Simulation summary

Within HSE06, a neutral vacant aluminum site (VAl) (site 2 of 3) in In3Al3N4P2 (space group P1) (24-atom supercell, elemental reference states) (remark: doubtful: it includes the strain energy of another functional's geometry) is found to have an E_f of 3.5 eV.
A neutral vacant sulfur site (VS) (site 2 of 4) in TiPt3S8 (space group P-3m1) (48-atom supercell, elemental reference states) was studied in optB88-vdW (remark: doubtful: it includes the strain energy of another functional's geometry), where its E_f equals 2.0 eV.
Within MS0, neutral lithium at an interstitial site (Li(i)) in MgCd2SeTe2 (space group C2) (24-atom supercell, elemental reference states) (remark: doubtful: it includes the strain energy of another functional's geometry) is found to have an E_f of 0.2 eV.
Within r2SCAN+D3(BJ), a neutral vacant oxygen site (VO) (site 2 of 3) in BaPtAs2O8 (space group C2/m) (36-atom supercell, elemental reference states) is found to have an E_f of 2.2 eV.
Neutral hydrogen at an interstitial site (H(i)) in AcMoGeO6 (space group P312) (27-atom supercell, elemental reference states) was studied in PBEsol, where its E_f equals 0.2 eV.
A neutral Ca vacancy in CaZr3N4 (space group P63/mmc) (48-atom cell, from the pure elements) was studied in HSE06 (remark: doubtful: it includes the strain energy of another functional's geometry), where its E_f equals 2.1 eV.
Neutral antisite chromium on the platinum sublattice (CrPt) in CrPt2Al (space group P4/mmm) (32-atom supercell, elemental reference states) was studied in r2SCAN (remark: doubtful: the run may have ended in a false, metastable or unconverged electronic or spin state), where its E_f equals 1.8 eV.
Within PBEsol, a neutral Ba vacancy in Ba2CdSe2F2 (space group P-4m2) (28-atom cell, from the pure elements) is found to have an E_f of 7.1 eV.